First-principles data

Compound	Space group	Case	Theory	Remark	Result
AgTaO3	R-3c, rhombohedral	-	PBEsol	-	maximum zone-centre vibrational frequency of the computational cell 903.7 cm-1
CoNi4Si10	I4/m, tetragonal	biaxial ε_∥ = -2%, (001) plane	r2SCAN	-	V/N 13 Å³/atom
ordered Cd0.5Zn0.5O	R3m, rhombohedral	-	r2SCAN	-	V/N 14 Å³/atom
Cu6GaBi	P-6m2, hexagonal	biaxial ε_∥ = -1%, (0001) plane	AM05	-	N(E) within ~0.2 eV of E_F 0.306 states/eV per atom
CdZnSeTe	P3m1, trigonal	uniaxial [11-20] strain of +0.8%	PBEsol	-	lattice parameter a 4.290 Å; c 7.029 Å; crystallographic density D_x 5.666 g/cm^3; average nearest-neighbor distance ⟨d_NN⟩ 2.541 Å; distance from cadmium to the closest atom in its first coordination shell 2.641 Å; longest Cd–X distance (X = first-shell neighbor) 2.805 Å
ordered W0.25Mo0.75Te2	Imm2, orthorhombic	biaxial ε_∥ = +1%, (010) plane	rev-vdW-DF2	-	calculated direct band gap 0.917 eV
Be5S4Se	I-4m2	-	LDA	-	calculated direct band gap 2.817 eV
ordered Zr0.75Ti0.25Si	Pm, monoclinic	uniaxial [010] strain of -1%	optB86b-vdW	-	N(E) within ~0.2 eV of E_F 0.297 states/eV per atom
ordered PbS0.5Se0.5	-	isolated sheet, uniaxial strain ε_yy = +1%, y in-plane and ⊥ shortest lattice vector	PET-OMat-S (machine-learned potential)	without LO-TO splitting	maximum zone-center phonon frequency (no LO-TO splitting) 237 cm-1
CdMnZnS3	Imm2	+1.5% biaxial strain in the (001) plane, other dimensions held	PBE+U	-	net magnetic moment μ 0.0 Bohr magnetons per atom
PdCd3	Pm-3m, cubic	-	PBE	-	formation enthalpy -0.2 eV atom⁻¹
In2AlP2Sb	I-4m2, tetragonal	biaxial ε_∥ = -0.75%, (001) plane	r2SCAN	-	lowest zone-center optical phonon frequency (negative if imaginary) 46.90 cm-1